Simulation summary

The reaction O-SiHMe2* + H → O-SiMe2* + H2 (hydrogen abstraction by a radical; following O-H* + SiH2Me2 → O-SiHMe2* + H2; the grafted Si is bonded to one O of the surface) on α-cristobalite SiO2(101) with 4.9 single silanols per nm² (1.63 nm² cell) was studied in rev-vdW-DF2//r²SCAN+rVV10 (remark: not checked against measurements; no saddle was found), where its overall energy barrier including desorption (largest rise from any state to a subsequent one) equals 0.04 eV.

Within ωB97M-V//r²SCAN+rVV10, the reaction PH3(g) + Cl* → PH2* + HCl(g) (exchange with a surface group; the two bonds swap partners) at a surface Si atom on Cl-covered Si(001)-2×1 (2.36 nm² supercell) (remark: not checked against measurements; includes a rearrangement after desorption) is found to have an overall energy barrier including desorption (largest rise from any state to a later one) of 1.14 eV.